First-principles data

r2SCAN predicts that MgCd₅Se₂Te₄ in P3m1, #156 (remark: without LO-TO splitting) has an ω_max(Γ) of 270 cm⁻¹.